Simulation summary

Calculations on BaPbGe2O6 (P4/mmm, tetragonal) with DFT (PBEsol) (remark: doubtful) yield a density of states within about 0.2 eV of the Fermi level of 0.024 states/eV per atom.
With DFT (PBE), we obtain for BAlSb2 (R3m, rhombohedral) a density of 4.821 g/cm³, a mean distance to the nearest neighbour of 2.409 Å, a lattice constant a of 4.052 Å, a lattice constant c of 20.44 Å and a mean distance from the B site to its 4 nearest neighbours of 2.408 Å.
With vdW-DF, we obtain for NiPtAg2Cu4 (P4/mmm) a density of states within about 0.4 eV of the Fermi level of 0.393 states/eV per atom.
Calculations on HfSnS2Se2 (Cm, monoclinic) (+0.8% biaxial strain in the (001) plane) with DFT (PBEsol) yield a longest distance from S to its first shell of neighbours of 2.709 Å and a strain normal to the (001) plane of -0.485 %.
With DFT (PBE), we obtain for ordered GaP0.5Sb0.5 (P3m1, trigonal) (remark: without LO-TO splitting) a highest zone-center phonon of 326 cm-1.
Calculations on Hf5ZrCN5 (Cm, monoclinic) with r2SCAN+rVV10 yield a calculated band gap of 0.0 eV.
Calculations on AgInCl4 (C2/m, monoclinic) with PET-OMAD-S+D3(BJ) (machine-learned potential) yield a bulk modulus of 23 GPa.
Calculations on Mg3FeSi2O8 (Pmc2_1, orthorhombic) (+0.75% uniaxial strain along [010]) with DFT (PBEsol) yield a largest spin moment on one atom of 3.572 μB, an energy relative to the unstrained cell of 0.414 meV/atom and a uniaxial stress, positive in tension of 1.862 GPa.
Calculations on a sheet of WMoSe4 (+1.2% uniaxial strain in its plane, at right angles to a shortest lattice vector) with DFT (PBEsol) yield an energy relative to the unstrained cell of 1.451 meV/atom and a uniaxial stress, positive in tension of 1.376 N/m.
Calculations on Sr3Ir2MnO9 (P6_3mc, hexagonal) with DFT (r2SCAN) yield a largest spin moment on one atom of 3.830 μB.
Calculations on ordered SrHf0.5Ti0.5O3 (P4/mmm, tetragonal) (at 5 GPa) with DFT (PBE) yield a volume of 13 Å³/atom.
Calculations on GeSi2O6 (C222, orthorhombic) (-0.5% biaxial strain in the (001) plane) with HSE06@PBE yield a calculated band gap of 6.4 eV.